First-principles data

When PaPtKTe3 (Cmcm) is calculated with r2SCAN+rVV10, the CBM effective mass is 18.00 mₑ.

We ran r2SCAN+rVV10 on InNaRbBr3 (P2_1/m) and found that its CBM effective mass is 1.00 mₑ.

When UY2Cs2Te6 (C2/m) is calculated with r2SCAN+rVV10, the CBM effective mass is 5.20 mₑ.

We ran r2SCAN+rVV10 on NpCoCsSe3 (Cmcm) and found that its CBM effective mass is 2.10 mₑ.

When AuAgF7 (Pnma) is calculated with r²SCAN, the CBM effective mass is 3.30 mₑ.

We ran r²SCAN on LiTa3O8 (P21/c) and found that its CBM effective mass is 2.70 mₑ.

We ran r²SCAN on Na4Ga3Ge3O12Br (P-43n) and found that its CBM effective mass is 0.45 mₑ.

We ran r2SCAN+U on SnCrLi4O6 (C2) and found that its CBM effective mass is 12.00 mₑ.